DFT results

| compound | space group | method | computed G₀W₀ quasiparticle band gap [eV] |
|---|---|---|---|
| YMoN₃ | #15 | G0W0 from r2SCAN | 3.12 |